| Compound | Space group | System | Method | Remark | Result |
|---|---|---|---|---|---|
| Ta3AlC2 MAX phase | - | - | r2SCAN meta-GGA | - | calculated band gap 0.00 eV |
| monoclinic ZrO2 | - | Sr substituting for Zr next to Sr substituting for Zr (Sr_Zr–Sr_Zr) | HSE06 hybrid DFT | - | metastable transition level above valence band (-3/-4) 1.57 eV; metastable transition level below conduction band (-3/-4) 3.64 eV |
| rhombohedral Al4C3(10-11) slab | - | terminated by Al over C, Al and C, from the bulk band edges | r2SCAN meta-GGA | - | electron affinity 2.69 eV |
| ordered Si0.5Ge0.5 | - | interstitial Fe diffusion, ordered zinc-blende, singly positive, unpaired electrons: 3 | r2SCAN meta-GGA | The search reached its limit of time before it had tried every likely hop, so a lower path is likelier than usual | migration barrier (in all three dimensions) 0.61 eV |
| orthorhombic Fe3Ni2Pd(010) slab | #65 | terminated by FePd over FeNi | r2SCAN meta-GGA | - | work function 4.58 eV |
| hexagonal BaHfSi3O9 | #188 | Al substituting for Si (Al_Si) | HSE06 hybrid DFT | further charges may be stable | transition level above valence band (0/-1) 0.99 eV; transition level below conduction band (0/-1) 5.49 eV |
| tetragonal MgZnSn2As4(110) slab | #82 | terminated by As over MgSn, from the bulk band edges | r²SCAN+rVV10 | - | electron affinity 4.44 eV |
| trigonal SrCa2Se3 | #164 | Ca on the Sr site (Ca_Sr), in the growth regime where the defect forms most readily | r²SCAN+rVV10 with HSE06 band edges | - | formation energy with Fermi level in mid gap 0.01 eV |